SiHCl3(ads) → SiCl3(ads) + H(ads) on Si-terminated CoSi2(111), iPr-amd-precovered at 1.3 nm⁻², 1.49 nm² cell, iPr-amd: N,N'-diisopropylacetamidinate
functional: harmonic transition-state theory on optB88-vdW//rev-vdW-DF2
remark: the same calculation in rev-vdW-DF2 missed its lab check on clean surfaces' barriers; may be too fast, as any rise to the separated fragments isn't counted
log10 of the forward rate coefficient in s⁻¹ at 200 °C: 4.1
log10 of the forward rate coefficient in s⁻¹ at 300 °C: 5.6
log10 of the forward rate coefficient in s⁻¹ at 400 °C: 6.7
base-10 logarithm of the reaction probability per incident gas molecule at 300 °C, if not blocked by the layer: -5.8

CH3NH* → CH2NH* + H* step on the (101) face of Al/Cu-terminated θ-CuAl2
functional: harmonic transition-state theory on rev-vdW-DF2
remark: this method missed its lab check on barriers
log10 of the forward rate coefficient in s⁻¹ at 200 °C: -0.5
log10 of the forward rate coefficient in s⁻¹ at 300 °C: 1.8
log10 of the forward rate coefficient in s⁻¹ at 400 °C: 3.5
common logarithm of the rate constant of the back reaction in s⁻¹ per site, at 300 °C and unit coverages: 6.1

reaction Rh(Me-amd)(CO)2* → Rh(Me-amd)(CO)* + CO* on Rh(111) precovered with 5.7 NH per nm², 1.57 nm² cell, Me-amd: N,N'-dimethylacetamidinate
functional: harmonic transition-state theory on RPBE//rev-vdW-DF2
remark: may be too fast, as any rise to the separated fragments isn't counted
log10 of the forward rate coefficient in s⁻¹ at 200 °C: 9.8
log10 of the forward rate coefficient in s⁻¹ at 300 °C: 10.4
log10 of the forward rate coefficient in s⁻¹ at 400 °C: 10.7
base-10 logarithm of the reaction probability per incident gas molecule at 300 °C, if not blocked by the layer: -7.3

the reaction CH3CHC* → CH2CHC* + H* on Si/Ti-terminated Ti5Si3(0001)
functional: harmonic transition-state theory on RPBE//rev-vdW-DF2
remark: the program warned about an electronic state; the barrier may be too low, as DFT didn't follow the whole path
log10 of the forward rate coefficient in s⁻¹ at 200 °C: 7.2
log10 of the forward rate coefficient in s⁻¹ at 300 °C: 8.2
log10 of the forward rate coefficient in s⁻¹ at 400 °C: 9.0
common logarithm of the rate constant of the back reaction in s⁻¹ per site, at 300 °C and unit coverages: 0.0

cleavage of (CH3)2NNH2* into CH3N(CH2)NH2* and H* on the (0001) face of ruthenium predosed with 3.1 Me-amd per square nanometre, 1.59 nm² cell, Me-amd: N,N'-dimethylacetamidinate
functional: harmonic transition-state theory on rev-vdW-DF2
remark: this method missed its lab check on clean surfaces' barriers; may be too fast, as any rise to the separated fragments isn't counted
log10 of the forward rate coefficient in s⁻¹ at 200 °C: 8.0
log10 of the forward rate coefficient in s⁻¹ at 300 °C: 8.8
log10 of the forward rate coefficient in s⁻¹ at 400 °C: 9.3

decomposition of adsorbed CHCHCCHCCH to adsorbed CHCCHCCH and adsorbed CH on the Ir(100) surface
functional: harmonic transition-state theory on r2SCAN+rVV10//rev-vdW-DF2
remark: the same calculation in rev-vdW-DF2 missed its lab check on barriers
log10 of the forward rate coefficient in s⁻¹ at 200 °C: 2.3
log10 of the forward rate coefficient in s⁻¹ at 300 °C: 4.2
log10 of the forward rate coefficient in s⁻¹ at 400 °C: 5.5
common logarithm of the rate constant of the back reaction in s⁻¹ per site, at 300 °C and unit coverages: 1.3

surface reaction MoO2Cl2(ads) + Si(ads) → MoO2Cl(ads) + SiCl(ads) on Mo(321) bearing 5.4 preadsorbed Si per nm², surface cell area 1.11 nm²
functional: harmonic transition-state theory on rev-vdW-DF2
remark: this method missed its lab check on clean surfaces' barriers; it may split as it lands; the barrier may be too low, as DFT didn't follow the whole path; may be too fast, as any rise to the separated fragments isn't counted
200 °C forward rate constant per site at unit coverages, log10(k/s⁻¹): 2.5
300 °C forward rate constant per site at unit coverages, log10(k/s⁻¹): 4.3
400 °C forward rate constant per site at unit coverages, log10(k/s⁻¹): 5.5

the reaction AlHCl* → AlH* + Cl* on Al/Ru-terminated RuAl(110)
functional: harmonic transition-state theory on RPBE//rev-vdW-DF2
log10 of the forward rate coefficient in s⁻¹ at 200 °C: 0.9
log10 of the forward rate coefficient in s⁻¹ at 300 °C: 2.9
log10 of the forward rate coefficient in s⁻¹ at 400 °C: 4.3
common logarithm of the rate constant of the back reaction in s⁻¹ per site, at 300 °C and unit coverages: 12.2